Task: estimate the PBEsol result for Sr2ZrSnO6 (P4/mmm) (remark: doubtful: it includes the strain energy of another functional's geometry).
Answer: E_f -2.82 eV per atom

Q: What does PBE give for AlInPSb (Pmm2, no. 25)?
A: The E_f is -0.21 eV per atom.

Task: estimate the PET-OMat-S (machine-learned potential) result for Pb2Cd2SeTe3 (Pmmm).
Answer: E_f -0.36 eV per atom

Q: What does r2SCAN give for LiRuSc2 (Fm-3m, no. 225)?
A: The E_f is -0.36 eV per atom.

Task: estimate the PBE result for Au8K3Na (P3m1, no. 156).
Answer: E_f -0.32 eV per atom

Task: estimate the LDA result for Ge2InSbTe5 (R3m, no. 160) (remark: doubtful: it includes the strain energy of another functional's geometry).
Answer: E_f -0.11 eV per atom

Task: estimate the WC result for AlGaIn2O6 (P-6m2, no. 187) (remark: doubtful: it includes the strain energy of another functional's geometry).
Answer: E_f -2.04 eV per atom

Q: What does PBEsol give for FeMo6Se8 (R-3, no. 148)?
A: The E_f is -0.44 eV per atom.

Task: estimate the MACE-MPA-0 (machine-learned potential) result for MgSnO3 (magnesium metastannate) (I4/mcm, no. 140).
Answer: E_f -1.90 eV per atom

Q: What does PBE give for Ba2FeNbO6 (barium iron niobate) (Amm2, no. 38)?
A: The E_f is -2.50 eV per atom.

Q: What does r2SCAN give for Ru2PtNiSi4 (Pm) (remark: doubtful: it includes the strain energy of another functional's geometry)?
A: The E_f is -0.63 eV per atom.

Q: What does PBEsol give for Al2Ga3N2Sb3 (Imm2, no. 44)?
A: The E_f is -0.11 eV per atom.

Q: What does revPBE give for PbCdS2 (R-3m)?
A: The E_f is -0.55 eV per atom.

Task: estimate the PBEsol result for GeMnS2 (Pmmm, no. 47).
Answer: E_f -0.38 eV per atom

Q: What does PET-OMAD-S+D3(BJ) (machine-learned potential) give for BiSb5Te6 (P3m1, no. 156)?
A: The E_f is -0.10 eV per atom.

Task: estimate the PBE result for GaIn3S4 (I422, no. 97) (remark: doubtful: it includes the strain energy of another functional's geometry).
Answer: E_f -0.41 eV per atom